We ran DFT-PBEsol on a (100)-oriented surface of palladium nickel silicide PdNiSi<sub>2</sub> (Pmn2<sub>1</sub>, no. 31) (film 8.5 angstroms in thickness) and found that its work function Φ is 4.8 eV.
When Sn substituting for Al (11-fold site) in Cu2Al3 (P-3m1) (5.56% Sn) is calculated with DFT-PBE, the density of electronic states g(E) within roughly 0.4 eV on either side of the Fermi level is 0.310 states/eV per atom.
We ran DFT-PBE on a (001)-oriented surface of cobalt nickel arsenide CoNiAs<sub>2</sub> (Pnnm, no. 58) (film 9.1 angstroms in thickness) and found that its surface formation energy is 1.0 J/m².
When an ultrathin sheet of orthorhombic GeSe (1-layer-thick film) is calculated with rev-vdW-DF2 (remark: doubtful), the hole effective mass m<sub>h</sub>* harmonically averaged over directions is 0.197 mₑ.
When trigonal Te (P3221) is calculated with PBE+D3(BJ), the computed energy separation between the highest filled and lowest empty states is 0.016 eV.
When a (110)-oriented surface of aluminum antimonide AlSb (film 13.1 angstroms in thickness) is calculated with RPBE, the computed smallest direct gap is 1.274 eV. When bulk AlSb (zincblende, F-43m) is measured, the smallest direct gap is 2.39 eV (at zone centre, extrapolated to 0 K).
When Sn6SiGeO16 (Immm) is calculated with DFT (LDA), the volume per atom is 11 Å^3/atom.
We ran DFT (LDA) on the gallium telluride Ga<sub>3</sub>Te<sub>4</sub> (Fd-3m, no. 227) and found that its Poisson's ratio ν<sub>H</sub> in the Hill approximation is 0.398.
When a (11-20)-oriented surface of sodium iron oxide NaFeO<sub>2</sub> (R-3m, no. 166) (film 7.1 angstroms in thickness) is calculated with DFT-r2SCAN (remark: doubtful: it includes the strain energy of another functional's geometry), the surface formation energy is 0.9 J/m².
When MoGeSi (I4mm) is calculated with revPBE, the density of electronic states g(E) within roughly 0.2 eV on either side of the Fermi level is 0.130 states/eV per atom.
We ran PET-OMat-S (machine-learned potential) on CdZnSeTe(11-20) (R3m, no. 160) (film 6.4 angstroms in thickness) and found that its surface formation energy is 0.3 J/m².
We ran DFT-PBEsol on B3 AlP(110) (film 7.7 angstroms in thickness) and found that its average distance from each atom to its closest neighbor is 2.333 angstrom, its film thickness (nucleus to nucleus) is 6.199 angstrom and its minimum nearest-neighbour distance is 2.325 angstrom.